Computed values

Compound; Case; Theory; Remark; Ionization potential (IP) [eV]
GaInSe2; two-dimensional crystal, +3.2% uniaxial strain along the shortest lattice vector; LDA; doubtful; 5.91